A surface Zr atom (bonded to 6 O, and to O of the adsorbate; 1.3 Å below the adsorbate-free surface's top heavy atom) beside intact adsorbed CF3COOH on clean monoclinic ZrO2(-111) surface (coverage 0.75 per nm²) was studied in r2SCAN ΔSCF on r2SCAN+rVV10 geometries (remark: its lab check passed, but had no case like this; its calibration, in a metal, may not carry over; at best metastable, as a reacted form is lower; a bond of the surface opens; less sure for a transition metal in a compound), where its Zr 3d5/2 binding energy (referenced to the vacuum level of the adsorbate-free surface, calibrated to one measured line) equals 186.88 eV.